H interstitial near the interface between Al2O3 and In-terminated InP(001), 0.7 Å into the amorphous Al2O3 from interface 2, the lower cation-terminated (001) face of InP against Al2O3, bonded to 1 O at charge +1, bonded to 1 In at charge -1
functional: HISS
remark: one site in one model; one charge is only metastable; includes a wider rearrangement of the stack; its depth differs with its charge; the same calculation in HSE06 missed its lab check
+1/-1 trap level above the InP valence band edge: 2.06 eV